{"formula": "Cs2OsO5", "sg": "Fmm2", "xc": "r2SCAN+rVV10", "electron effective mass [mₑ]": 5.00}
{"formula": "NaMnP2O7", "sg": "P21", "xc": "r2SCAN+U", "mean atomic spin moment of manganese including its induced spin density [μ_B]": 4}
{"formula": "Al1 Ir1 Zr2", "sg": "#11", "xc": "r2SCAN meta-GGA", "heat of formation [eV atom⁻¹]": -0.75}
{"formula": "Pd1 Pt2 Ti1", "sg": "#123", "xc": "r2SCAN meta-GGA", "mean imaginary part of the interband dielectric function from 800 to 2500 nm": 29}
{"formula": "Ni1 Pt1 Pu1 U1", "sg": "#216", "xc": "r2SCAN meta-GGA", "interband contribution to ε_2 at 3 eV": 22, "interband contribution to ε_2 at 5 eV": 14}
{"formula": "Br5 Y2", "sg": "#11", "xc": "HSE06 hybrid DFT", "calculated E_g (direct) [eV]": 1.15}
{"formula": "Ta3 V2 W4", "sg": "#164", "xc": "r2SCAN meta-GGA", "ε_1 at 633 nm": -1.6, "imaginary permittivity ε″ at 633 nm": 25}
{"formula": "Cd2 F2 O3 Se1", "sg": "#62", "xc": "r2SCAN shifted to the HSE06 gap", "index of refraction along a at a wavelength of 589 nm": 1.79, "n_b(589 nm)": 1.83, "index of refraction along c at a wavelength of 589 nm": 1.73}
{"formula": "Br6 H2 Mn1", "sg": "#15", "xc": "r2SCAN+U+rVV10", "saturation magnetization [T]": 0.15}
{"formula": "Ag2 Te1 Y5", "sg": "#140", "xc": "r2SCAN meta-GGA", "Fermi-level density of states g(E_F) in the presence of SOC [per eV per atom]": 0.61}
{"formula": "C5H6OS2", "sg": "#14", "xc": "r2SCAN+rVV10", "C–H nearest-neighbor distance [Å]": 1.09, "C–O nearest-neighbor distance [Å]": 1.21, "closest C–C contact distance [Å]": 1.35, "C–S nearest-neighbor distance [Å]": 1.74}
{"formula": "Ba3PdAu", "sg": "C2/m", "xc": "r2SCAN meta-GGA", "absorption cross section per particle volume (C_abs/V) for a small sphere immersed in water, 400 to 700 nm [μm²/μm³]": 27, "absorption cross section per particle volume (C_abs/V) for a small sphere immersed in water, 700 to 1350 nm [μm²/μm³]": 11}
{"formula": "zinc chromate(VI) (ZnCrO4)", "sg": "#14", "xc": "r2SCAN meta-GGA", "number of 3d electrons per zinc atom in filled states": 9.9, "mean energy of the filled zinc 3d states measured from the valence band edge [eV]": -4.30, "number of 3d electrons per chromium atom in filled states": 3.9, "mean energy of the filled chromium 3d states measured from the valence band edge [eV]": -3.78, "number of 2p electrons per oxygen atom in filled states": 4.8, "mean energy of the filled oxygen 2p states measured from the valence band edge [eV]": -2.44}
{"formula": "K4 Np3 O12 Y1", "sg": "#12", "xc": "r2SCAN+U", "total spin moment (SOC included) [μB per formula unit]": 1.90}
{"formula": "Mg15 O16 Zn1", "sg": "#123", "xc": "HSE06 hybrid DFT", "calculated energy band gap [eV]": 6.08}
{"formula": "Pd5 Sn2 Y2", "sg": "#123", "xc": "r2SCAN meta-GGA", "bulk modulus B [GPa]": 113}